Computed values

* Al(CH3CH(CH3)O)(N(CH3)2)2 adsorbed on Al-terminated Al3Ti(110): detailed balance with unit sticking on RPBE//rev-vdW-DF2 (remark: the same calculation in rev-vdW-DF2 missed its lab check on binding energies) log10 of the desorption rate constant in s⁻¹ (200 °C) 10.8, log10 of the desorption rate constant in s⁻¹ (300 °C) 12.7, log10 of the desorption rate constant in s⁻¹ (400 °C) 13.9
* monoclinic HfO2 in P21/c, Cr on Hf's site, net spin 3 μB at charge -1 and 4 μB at charge -2: DD-r2SCAN (remark: one vibration describes it poorly; such barriers missed their lab check, and real ones can be far lower) Marcus capture barrier (electron capture at charge -1) 0.01 eV
* single Ni adatom on suspended graphene with one C vacancy, biaxially stretched by 6%, where it lands, in a periodic sheet of 71 atoms: r2SCAN+rVV10 work function (on the atom's side) 4.62 eV
* undercoordinated Si atom with three O neighbours near the interface in model 2 of SiO2 on Si(111), 1.2 Å into the amorphous SiO2 from interface 1, Fermi level at the VBM of Si, against H2 molecules: HISS (remark: one site in one model; a nearby site is lower; a lower state of another sort isn't counted; not checked against measurements) formation energy from the H-passivated site (charge -1) 3.99 eV
* h-boron nitride in P63/mmc, No. 194, H_i center, at the measured lattice, charge 0, spin 1/2, about C3v symmetry, nucleus: B with 3 N at 1.44 to 1.45 Å, 2.94 Å from the atom with the most spin, mean of 6 alike: HSE06 hybrid DFT (remark: this charge is never the stable one; in a test radical the isotropic part was over 25% off the all-electron value) isotropic ¹¹B hyperfine coupling a -4.02 MHz, axial ¹¹B hyperfine coupling b (A∥ = a + 2b) 0.69 MHz
* p(2×2) asymmetric-dimer reconstruction of clean Si(100), C atom (in CH3; bonded to 3 H, and to Si of the surface) of reacted ZnMe2 (split into CH3Zn (on Si) and CH3 (on Si)), coverage 0.85 per nm²: r2SCAN on r2SCAN+rVV10 geometries (remark: other products may be lower) Bader charge of C (ground state) -0.77 e, Bader charge of C (with the core hole, counting its charge) -1.36 e, adsorbate's gain of Bader electrons with the core hole (which overstates the charge transfer) 0.23
* single Ag atom on freestanding monolayer 1H-WS2 with a V_W defect: r2SCAN+rVV10 (remark: this method missed its lab check) binding energy (at its deepest site, against the free atom, positive if bound) 3.42 eV, energy relative to the free atom (at the transition state for passing through) -3.40 eV, energy relative to bulk Ag (at its deepest site) -0.26 eV, energy relative to bulk Ag (at the transition state for passing through) -0.24 eV, energy relative to an adatom on the pristine sheet (at its deepest site) -2.72 eV, energy relative to an adatom on the pristine sheet (at the transition state for passing through) -2.70 eV
* amorphous InGaZnO4, O atom (bonded to 1 Ga and 3 Zn; 3.97 Å from the defect) at interstitial H (charge +1; as a hydroxyl; nearest metals Zn at 2.4 Å, Zn at 2.5 Å, Zn at 2.5 Å, In at 2.7 Å and Ga at 2.9 Å): LAK on r2SCAN geometries (remark: such values missed their lab check; a learned potential made the glass) quadrupole coupling C_Q of ¹⁷O -2.32 MHz
* MgO in Fm-3m, interstitial Al: DD-RSH-CAM (remark: a lower state may be missing; a charge may not be stable; this method missed its lab check on levels) zero phonon line (hole capture at charge +2) 6.03 eV, relaxation energy (hole capture at charge +2) 2.85 eV, mean phonon energy (hole capture at charge +2) 52 meV, lower bound on the Huang Rhys factor (hole capture at charge +2) 55.3, classical barrier to nonradiative capture (hole capture at charge +2) 0.88 eV, emission peak if radiative (hole capture at charge +2) 3.17 eV
* bare anatase TiO2(101), etch step *TiCl + HCl(g) → *TiCl-Cl + H (on 1 O) (HCl splitting its H-Cl bond; once the site has reacted with 1 HCl), 1.16 nm² cell: RPBE//r2SCAN+rVV10 (remark: not checked against measurements; a higher saddle may lie on the way; other bonds change too; the product isn't quite the equation's; the saddle covers only a later part of the step; the saddle covers only part of the step) reverse barrier 0.46 eV
* Na adatom on freestanding pristine h-BN monolayer, biaxially stretched by 4%: r2SCAN+rVV10 (remark: this method missed its lab check) binding energy (at its deepest site, against the free atom, positive if bound) 0.14 eV, energy relative to the free atom (at the transition state for passing through) 8.01 eV, energy relative to bulk Na (at its deepest site) 0.99 eV, energy relative to bulk Na (at the transition state for passing through) 9.14 eV
* adsorbed cyclo-CH2CH2CH2CH2CH2 on the (0001) surface of cobalt: r2SCAN+rVV10//rev-vdW-DF2 (remark: the same calculation in rev-vdW-DF2 missed its lab check) adsorption energy (negative if bound) -0.61 eV, formation energy (against CH4(g) and H2(g)) 3.32 eV
* substitutional W on the Ta site in amorphous Ru37Ta37N26, mean over sites: r2SCAN meta-GGA (remark: not checked against measurements; a learned potential made the glass; some hops differ from the host atom's; only 2 sites gave a value; sites were chosen for an easy hop of the host's atom) binding energy to a neighbouring Ta vacancy (positive if they attract) 0.07 eV, activation energy of the vacancy hop relative to Ta's own (barrier difference less binding) 0.10 eV
* CH3NCH2* → CH3NCH* + H* on Al/Co-terminated CoAl(110): rev-vdW-DF2 C-H distance in the transition state (breaking bond) 1.51 Å, magnitude of the transition state's imaginary frequency (rigid slab) 636 cm-1, net Bader charge on the adsorbate in the transition state -0.99 e
* gas-phase conversion of BF3 to BClF2 via protonolysis by HCl with release of HF: CCSD(T)//ωB97X-D3(BJ) (remark: the same calculation in ωB97M-V missed its lab check on activation energies) activation enthalpy at 298 K (from separated reactants, singlet path) 121.3 kJ/mol
* atomic N adsorbed on 4H-SiC(0001), with one H on each top Si atom, coverage 1.02 per nm²: r2SCAN+rVV10 (remark: at best metastable, as a reacted form is lower in r2SCAN+rVV10; a bond of the surface opens) deformation energy of the surface 4.53 eV, interaction energy of the deformed adsorbate and surface -6.36 eV, nonlocal dispersion term of the adsorption energy -0.10 eV, zero-point energy change on adsorption 0.13 eV, highest harmonic wavenumber of the adsorbate 1135 cm-1